* Si2CGe (P63mc), (11-20) surface, 5.1 Å film: optB88-vdW surface energy 0.79 J/m2
* NbSi3C4 (P3m1, #156), (11-20) surface plane, 6.3 Å film: MACE-MPA-0 (machine-learned potential) surface energy 2.10 J/m2
* ordered In0.5Al0.5Sb (R3m, #160), (11-20) surface plane, 6.8 Å film: PET-MAD-S 1.6+D3(BJ) (machine-learned potential) surface energy 0.67 J/m2
* wurtzite CdO (P63mc), (10-10) surface, 12.6 Å film: PBE+D3(BJ) (remark: doubtful: it includes the strain energy of another functional's geometry) surface energy 1.09 J/m2; vs experimental value: CdO (Fm-3m): mean surface energy = 0.5 J/m² (rough surface enthalpy from heat of dissolution of powder, heat of solution calorimetry)
* HfWC (P3m1, #156), (11-20) surface plane, 7.7 Å film: PBE (remark: doubtful: it includes the strain energy of another functional's geometry) surface energy 2.94 J/m2
* NaCoOTe (R3m, #160), (11-20) surface plane, 6.5 Å film: PBEsol (remark: doubtful: the cells may differ in a second way, such as a distortion that only some of them made, so their differences needn't come from the stated change) surface energy 0.07 J/m2
* Ge3C (P3m1, #156), (11-20) surface plane, 5.4 Å film: LDA surface energy 0.62 J/m2
* Rh, (1 1 1) surface plane, 4.4 Å film: WC (remark: doubtful: it includes the strain energy of another functional's geometry) surface energy 2.39 J/m2
* ordered TiSi0.5Ge1.5 (C2, #5), (1 0 0) surface plane, 6.5 Å film: PW91 (remark: doubtful: it includes the strain energy of another functional's geometry) surface energy 1.40 J/m2
* Hg2STe (R3m), (11-20) surface, 4.4 Å film: PBE (remark: doubtful: it includes the strain energy of another functional's geometry) surface energy 0.03 J/m2
* RuIr (P4/mmm, #123), (1 1 0) surface plane, 9.6 Å film: PBE surface energy 3.09 J/m2
* CdInAlO4 (R3m, #160), (11-20) surface plane, 5.0 Å film: SevenNet-0+D3(BJ) (machine-learned potential) surface energy 1.13 J/m2